Formula & Space group & Theory & Remark & Result \\
\hline
Ga$_{5}$NiLa & P4/mmm & r²SCAN & without LO-TO splitting & top zone-centre optical mode 219 1/cm \\
Cs$_{4}$H$_{4}$SeS$_{3}$ & Cm & r²SCAN+D3(BJ)-ATM & doubtful: it includes the strain energy of another functional's geometry & excess enthalpy over a mechanical mixture of P21/m CsHS and P21/m CsHSe 1.781 meV atom⁻¹ \\